{"formula": "α-cristobalite SiO2(101) with 4.9 single silanols per nm²", "case": "Ge atom (in C8H24GeO2SbSi2; bonded to 2 O and Sb, and to O of the surface) of the adsorbed product of the step O-Ge(OMe)3* + Sb(SiMe3)3 → O-Ge(OMe)2(Sb(SiMe3)2)* + SiMe3(OMe) (earlier: Ge(OMe)4 binds at O-H and loses OMe as MeOH), coverage 0.61 per nm²", "xc": "r2SCAN ΔSCF on r2SCAN+rVV10 geometries", "remark": "not checked against measurements; a 3p hole stands in for the 3d one; the product may have lower forms; less sure, as electrons probably drifted into a level that the hole pulls down", "core-level Ge 3d5/2 binding-energy shift (relative to Ge bonded to 4 O in gaseous Ge(OMe)4) [eV]": -0.39, "final-state (screening) part of the Ge 3d5/2 shift (relative to Ge bonded to 4 O in gaseous Ge(OMe)4) [eV]": -1.30}
{"formula": "adsorbate-free Ta(110)", "case": "Ge atom (in GeH; bonded to H, and to 4 Ta of the surface) of reacted GeH4 (split into GeH (on Ta) and 3 × H (on Ta)), coverage 0.81 × 10¹⁴ cm⁻²", "xc": "RPBE ΔSCF on r2SCAN+rVV10 geometries", "remark": "not checked against measurements; a 3p hole stands in for the 3d one; other products may be lower", "EB(Ge 3d5/2) + Φ(adsorbate-free surface) − EB(Ge 3d5/2 of Ge bonded to 4 H in gas-phase GeH4) [eV]": -3.95}
{"formula": "clean (001) face of TiSi2 in the C54 structure", "case": "Ge atom (bonded to 2 Si of the surface) of reacted GeCl4 (split into Ge (on Si) and 4 × Cl (on Ti)), coverage 0.64 × 10¹⁴ cm⁻²", "xc": "PBEsol ΔSCF on r2SCAN+rVV10 geometries", "remark": "not checked against measurements; the thin slab distorts; the surface is metastable, as it has a lower form; a 3p hole stands in for the 3d one; other products may be lower", "EB(Ge 3d5/2) + Φ(adsorbate-free surface) − EB(Ge 3d5/2 of Ge bonded to 4 Cl in gas-phase GeCl4) [eV]": -6.29}